Simulation summary

Within rev-vdW-DF2, the reaction Ta(HI)NI* → TaNI* + HI* on N-terminated ε-TaN(10-11) is found to have a Ta-I distance in the transition state (breaking bond) of 3.29 Å, a magnitude of the transition state's imaginary frequency (rigid slab) of 52 cm-1, a net Bader charge on the adsorbate in the transition state of -0.53 e and a zero-point correction to the forward barrier of -0.02 eV.